DFT results

r2SCAN+rVV10 run on H24 K8 Li1 Mn3 V4 (210) surface (Pm-3m, cubic) finished: surface energy = 0.69 J m⁻²
r2SCAN run on LaCoNi4 (Cmmm), (201) surface finished: surface energy = 1.74 J m⁻²
r2SCAN run on Ge1 S4 V2 (01-12) surface (P-3m1, trigonal) (remark: may be polar) finished: surface energy = 0.66 J m⁻²
r2SCAN run on Mn8 Sn5 Ti3 (321) surface (Pm-3m, cubic) finished: surface energy = 1.22 J m⁻²
r2SCAN run on Pr3Lu3CrSbTe (Pnnm), (110) surface finished: surface energy = 0.84 J m⁻²
r2SCAN run on Be1 Pt1 (221) surface (P2_13, cubic) finished: surface energy = 1.93 J m⁻²
r2SCAN+rVV10 run on Bi1 Cl7 Hf1 (110) surface (Pmc2_1, orthorhombic) finished: surface energy = 0.10 J m⁻²
r2SCAN run on LiBe4H5(BH4)4 (P-4), (001) surface finished: surface energy = 0.11 J m⁻²